Simulation summary

interstitial H near the interface of amorphous Al2O3 on SnO(001), 5.3 Å into the SnO from interface 2, bonded to 1 O at charge +1, bonded to 2 Sn at charge -1 | HSE06+D3(BJ) (remark: one site in one model; one charge is only metastable; this method missed its lab check; includes rebonding) | vertical charge transition level above the SnO VBM (charge 0 → +1) -0.38 eV | Franck-Condon relaxation energy in charge state +1 after the vertical transition from 0 1.21 eV | 1D configuration coordinate offset ΔQ, charge states +1/0 9.8 amu^½ Å